Computed values

crystal & space group & system & experiment & method & result \\
\hline
double perovskite NiMnIn$_2$O$_6$ & - & - & - & HSE06 & calculated least direct gap 3.19 eV; calculated band gap with spin-orbit coupling 3.14 eV \\
Ho$_2$Pt$_6$B (0001) & R$\bar{3}$m & - & - & r²SCAN & work function 4.91 eV \\
YAu$_2$Zn$_3$ (21$\bar{3}$0) & P6/mmm & - & - & r²SCAN & surface energy 1.24 J/m2 \\
HfGe & Pnma & - & - & r²SCAN & energy of formation -0.69 eV/atom \\
Pr$_3$Cu$_4$Si$_4$ (100) & Immm & - & - & r²SCAN & surface energy 1.42 J/m2 \\
Bi2MgSnO6 & R3 & - & - & r²SCAN+rVV10 & net moment 0.00 μB/atom \\
Nb$_2$Ni$_3$Ga (0001) & P6$_3$/mmc & - & - & r²SCAN & work function 4.20 eV \\
hexalithium uranate & R$\bar{3}$m & temperature: 300, mass of: U, mass: 48.0 & - & Boltzmann equation in r²SCAN, with U's mass set to 48 & mean lattice thermal conductivity at 300 K by the Boltzmann equation in r2SCAN, with one element's mass changed 12.99 W/(m K); lattice thermal conductivity in its best direction at 300 K by the Boltzmann equation in r2SCAN, with one element's mass changed 13.31 W/(m K); lattice thermal conductivity in its worst direction at 300 K by the Boltzmann equation in r2SCAN, with one element's mass changed 12.83 W/(m K); ratio of the best direction's lattice thermal conductivity to the worst's at 300 K by the Boltzmann equation in r2SCAN, with one element's mass changed 1.04; mean lattice thermal conductivity with one isotope of each element at 300 K by the Boltzmann equation in r2SCAN, with one element's mass changed 13.10 W/(m K); mean width of the phonons, as a share of their frequency, at 300 K by the Boltzmann equation in r2SCAN, with one element's mass changed 2.25 % \\
Sc$_2$BiAs & P6$_3$/mmc & - & - & r²SCAN+rVV10 & net moment 0.00 μB/atom \\
osmium monosilicide & Pm$\bar{3}$m & - & - & the bands' velocities (r²SCAN, with PBEsol's spin-orbit correction) & plasma energy in r2SCAN, with any correction for spin-orbit coupling 4.75 eV \\
Zn4Se3S & P-43m & temperature: 300, grain: 20 & - & Boltzmann equation in r²SCAN+rVV10 & mean lattice thermal conductivity at 300 K by the Boltzmann equation in r2SCAN 17.98 W/(m K); lattice thermal conductivity in its worst direction at 300 K by the Boltzmann equation in r2SCAN 17.98 W/(m K); ratio of the best direction's lattice thermal conductivity to the worst's at 300 K by the Boltzmann equation in r2SCAN 1.00; mean width of the phonons, as a share of their frequency, at 300 K by the Boltzmann equation in r2SCAN 1.30 %; share of the lattice thermal conductivity that is tunnelling between modes at 300 K by the Boltzmann equation in r2SCAN 2.00 %; mean lattice thermal conductivity in r2SCAN with dispersion forces at 300 K in grains of 20 nm 3.43 W/(m K) \\
NaFe2Si2 & I4/mmm & - & - & Meep, on r²SCAN & wire-grid extinction ratio at 193 nm 15.4 dB; wire-grid transmittance at 193 nm 26 % \\
cadmium indium selenide & I$\bar{4}$2m & - & - & r²SCAN+rVV10 & energy of formation -0.71 eV/atom \\
Ba$_2$Cd$_3$In & Cm & - & - & r²SCAN+rVV10 & volume 31.4 Å³/atom \\
Th$_2$Cu$_2$Sn (111) & P4/mbm & - & - & r²SCAN & work function 3.34 eV \\
tetragonal thallium indium selenide & - & - & band gap 1.21 eV (single crystal, indirect) & r²SCAN+rVV10 & calculated band gap 0.92 eV \\
Th$_2$HfB$_6$C$_3$ & P6/mmm & - & - & Eliashberg theory (on r²SCAN's linear response, with PBEsol's spin-orbit correction) & product of λ and the phonons' mean square energy in r2SCAN, with any correction for spin-orbit coupling 993 meV²; logarithmic mean energy of the phonons that couple in r2SCAN, with any correction for spin-orbit coupling 28.0 meV \\
spinel CdRh$_2$O$_4$ & - & - & - & r²SCANh & net moment 0.00 μB/atom \\
Ca$_2$ZnN & Cmcm & - & - & r²SCAN & energy of formation -0.66 eV/atom \\
CsAlSiO4 & Pna21 & temperature: 300, mass of: Cs, mass: 39.0 & - & Boltzmann equation in r²SCAN, with Cs's mass set to 39 & share of the lattice thermal conductivity that is tunnelling between modes at 300 K by the Boltzmann equation in r2SCAN, with one element's mass changed 27.82 %; share of the heat-carrying phonons' scattering that is by four-phonon collisions at 300 K by the Boltzmann equation in r2SCAN, with one element's mass changed 24.0 %; free path beyond which half of the heat is carried at 300 K by the Boltzmann equation in r2SCAN, with one element's mass changed 2.5 nm; lattice thermal conductivity along a at 300 K by the Boltzmann equation in r2SCAN, with one element's mass changed 1.07 W/(m K); lattice thermal conductivity along b at 300 K by the Boltzmann equation in r2SCAN, with one element's mass changed 2.64 W/(m K); lattice thermal conductivity along c at 300 K by the Boltzmann equation in r2SCAN, with one element's mass changed 2.74 W/(m K) \\
Heusler ScCu$_2$In & Fm$\bar{3}$m & - & - & GGA-PBEsol & bulk modulus 112 GPa \\
CuZn$_3$InS$_5$ & P1 & - & - & r²SCAN+rVV10 & shear modulus 31 GPa; Young's modulus 83 GPa \\
zinc chromite & Fd$\bar{3}$m & - & - & r²SCAN+U & largest atomic moment 2.44 μB; magnetisation 0.00 T; lead of parallel spins over the best other order -25 meV per magnetic atom \\
RbInTe$_2$ & I4/mcm & - & - & phonons at Γ and the response to a field (r²SCAN) & static permittivity, as AMSET was given it 9.5; polar phonon's effective energy 16 meV \\
SrPd$_4$Si$_2$ (010) & Cmmm & - & - & r²SCAN & surface energy 1.17 J/m2 \\
CdIn$_2$GeN$_4$ & Pmn2$_1$ & temperature: 300 & - & r²SCAN & lattice thermal conductivity along c at 300 K by the Boltzmann equation in r2SCAN 31.96 W/(m K) \\
Hf$_2$AlN MAX phase & P6$_3$/mmc & - & - & GGA-PBEsol & density 10.72 g/cm³; energy above competing phases 5 meV/atom; states at Fermi level 0.33 per eV per atom \\
CaAl2O4 & P21 & - & - & r²SCAN+rVV10 & net moment 0.00 μB/atom \\
MgAlCrS$_4$ & Pnma & - & - & r²SCAN & energy of formation -1.33 eV/atom \\
double perovskite LiLa$_2$RuO$_6$ & - & - & - & r²SCAN & net moment 0.00 μB/atom \\
La$_3$AlO$_6$ & Cmc2$_1$ & - & - & r²SCAN & calculated least direct gap 4.72 eV \\
YZn$_5$ & P6/mmm & - & - & r²SCAN & density 6.96 g/cm³; energy above competing phases -7 meV/atom; states at Fermi level 0.29 per eV per atom \\